formula	system	functional	remark	¹⁷O quadrupole coupling C_Q (eQV_zz/h) [MHz]
InGaZnO4 (amorphous, quench rate = 270 K/ps)	O atom (bonded to 1 Ga and 3 Zn; 3.90 Å from the defect) at an O vacancy holding two H (charge 0; as two H on metals; the missing O was bonded to 2 In and 2 Ga; nearest metals Ga at 1.8 Å, In at 2.1 Å, Ga at 2.4 Å, In at 2.5 Å and In at 3.6 Å)	HSE06 on r2SCAN geometries	such values missed their lab check; a learned potential made the glass	2.59